Calculated properties

Task: estimate the r²SCAN result for an O atom (bonded to 1 In and 2 Ga; 3.45 Å from the defect) at an O vacancy (charge +2; the missing O was bonded to 2 In and 1 Ga; nearest metals In at 2.3 Å, In at 2.5 Å, Ga at 3.0 Å, In at 3.2 Å and Ga at 3.4 Å) in InGaZnO$_4$ in the amorphous phase (remark: such values missed their lab check; a learned potential made the glass).
Answer: C_Q (e²qQ/h) of ¹⁷O 4.12 MHz and η (EFG) 0.28